Relaxed structures from a DFT study of the gas-phase ligand exchange SiH2I2 + In(CH3)3 → SiHI2CH3 + InH(CH3)2

They can include metastable forms and fragments. Learned potentials proposed many of the starting structures.

The products' complex (3 C, 11 H, 2 I, 1 In and 1 Si atoms, singlet), relaxed in ωB97X-D3(BJ):
18
pbc="F F F"
I -1.906 -0.076 4.455
Si -0.905 0.484 2.328
H -0.03 1.682 -0.36
H -1.467 1.769 1.882
I -1.676 -1.213 0.74
In -0.033 0.248 -1.363
C 0.935 0.403 2.471
H 1.243 -0.601 2.796
H 1.406 0.635 1.505
H 1.272 1.136 3.221
C 1.699 -1.031 -1.243
H 2.526 -0.617 -1.842
H 1.474 -2.037 -1.629
H 2.053 -1.132 -0.206
C -1.457 0.103 -2.967
H -1.097 0.659 -3.848
H -2.427 0.531 -2.671
H -1.611 -0.943 -3.27
